Calculated properties

r2SCAN+rVV10 predicts that a 6-atom Ir cluster on TiN(111), with a full layer of O in the places of the next N (unreacted with the surface) (remark: this method missed its lab check; an idealized termination) has an energy of the heaped or upright form less the flat-lying form of -2.18 eV.